DFT results

formula & case & theory & remark & migration barrier of the Ge vacancy [eV] & migration barrier of the Ge self-interstitial [eV] \\
\hline
Ge self-diffusion in bulk diamond-cubic Ge & with charge 0 & r²SCAN & not checked against measurements & 0.19 & 0.62 \\